compound	space group	system	theory	remark	result
cyclo[CH2CHCHCHCHCHCHCH](ads) + O(ads) → cyclo[CHCHCHCHCHCHCHCH](ads) + OH(ads) on Cu(111)	-	-	RPBE//rev-vdW-DF2	not checked against measurements	reaction energy (each species adsorbed separately) -0.60 eV
amorphous In-Ga-Zn oxide (In:Ga:Zn = 2:1:3)	-	O atom (neighbours Ga at 1.84 Å (which has 4 O), Zn at 1.92 Å (2 O), Zn at 2.08 Å (5 O), Zn at 2.18 Å (4 O); 3.16 Å from the defect) at an O vacancy holding two H (charge 0; as two H on metals; the missing O was bonded to 1 In and 2 Zn; nearest metals Zn at 2.2 Å, In at 2.2 Å, Zn at 2.4 Å, In at 2.9 Å and Zn at 3.2 Å)	HSE06 ΔSCF on r2SCAN geometries	not checked against measurements; a learned potential made the glass	core-level O 1s binding-energy shift (relative to its element's mean in the defect-free film) 0.43 eV
clean GaN(10-10) surface	-	etch step CH2F2(g) → CH2F (on 1 N) + F (on 1 Ga) (CH2F2 breaking its C-F bond), in-plane cell area of 0.99 nm²	transition-state theory on RPBE//r2SCAN+rVV10	not checked against measurements	log10 of the rate of crossing the barrier in s⁻¹ (from the gas at 1 Torr, per free site, 25 °C) -19.6; log10 of the rate of crossing the barrier in s⁻¹ (from the gas at 1 Torr, per free site, 250 °C) -10.3; log10 of the rate of crossing the barrier in s⁻¹ (from the gas at 1 Torr, per free site, 600 °C) -5.1
disilicon dinitride oxide	No. 36	H interstitial adjacent to B replacing Si, charge -1, spin 1/2, about C1 symmetry, nucleus: H with 2 O at 2.29 to 2.49 Å and 2 N at 2.59 to 2.63 Å, part of the defect and with the most spin	r2SCAN on HSE06 geometries	this charge is never the stable one	isotropic ¹H hyperfine coupling a 1404 MHz; axial ¹H hyperfine coupling b (A∥ = a + 2b) -1.64 MHz; net spin on the atom (in its Voronoi cell) 0.834 electrons
an isolated pair of neutral As and Ag atoms	-	lowest electronic state found, relative to the separate atoms	scalar-relativistic CCSD(T)	not checked against measurements	interaction energy (0.8 Å apart) 449.5 eV; interaction energy (0.9 Å apart) 282.7 eV; interaction energy (1 Å apart) 175.2 eV; interaction energy (1.1 Å apart) 108.1 eV; interaction energy (1.2 Å apart) 67.08 eV; interaction energy (1.3 Å apart) 41.82 eV
SiMe2(NMe2)2 adsorbed on Ru(0001), with a full layer of H in fcc hollows	-	coverage 0.99 × 10¹⁴ cm⁻², molecular state	vdW-DF2	not checked against measurements; at best metastable, as a reacted form is lower in r2SCAN+rVV10	adsorption energy (negative if bound) -0.55 eV
Al(CH3)3 + ScBr3 → Al(CH3)3Br + ScBr2 reaction with all species adsorbed on Al/Sc-terminated Al3Sc(111)	-	-	optB88-vdW//rev-vdW-DF2	this method puts whole depositions too far uphill; an adsorbate has partly split	reaction energy (each species adsorbed separately) 1.05 eV
tetragonal lead titanate	-	P replacing O, Wyckoff 1b site, 1-fold coordinated by Ti, mean neighbour distance 1.76 Å	DD-RSH-CAM	a lower state may be missing; this method missed its lab check	highest stable charge 7 e
non-polar orthorhombic (Pbcn) HfO2 with Zr on 50% of the cation sites, with the dopants filling adjacent cation planes in turn, normal to the polar phase's b axis	-	Hf16Zr16O64 cell at its equilibrium lattice parameters	r2SCAN+rVV10	not checked against measurements	energy relative to the polar Pca21 phase 87.7 meV per formula unit
Al	Fm-3m	cleavage through a sheet of Nb on Al sites in the (111) plane, 3.63 Nb per nm² or 1 per 4 primitive cells of the plane, neutral cell, cut between atomic planes 2.30 Å apart, with Nb on the relaxed surface after cleaving	DFT (r2SCAN)	-	Bader charge of Nb -0.37 e; shortest Nb-Al distance 2.715 Å; height of Nb above the outermost host atom -0.28 Å
gas-phase reaction Si(CH3)3(NHSi(CH3)3) + HOSiH2OSiH2OH → Si(CH3)3(OSiH2OSiH2OH) + Si(CH3)3(NH2)	-	second reactant: a molecular model of a pair of neighbouring silanols; surface modeled: silica	PW6B95-D3(BJ)//ωB97X-D3(BJ)	not checked against measurements	reaction enthalpy at 298 K -58.9 kJ/mol
IGZO	No. 10	Cr interstitial, ordered cations, minimum-energy point on the diffusion path	hybrid DFT (HSE06)	depends on the cell's size; a rival form or path lies close; not checked against measurements	relaxation volume (charge +3, Fermi level at the valence band top) 31.1 Å³; relaxation volume (charge +3, Fermi level at the conduction band bottom) 42.1 Å³